Simulation summary

MS2 gives intermetallic PtAu2Cu [Cmmm, #65] a volume of 15.1 Å³ per atom.

HSE12s predicts that the yttrium scandium aluminum nitride Y3Sc2Al2N7 [I4/mmm, #139] has a volume of 12.1 Å³ per atom.

PET-OMat-S (machine-learned potential) predicts that SiTe2 [I-42d] has a volume of 35.8 Å³ per atom.

DFT-PBEsol predicts that intermetallic Rh3CuAl2 [P4/mmm, #123] has a volume of 12.9 Å³ per atom.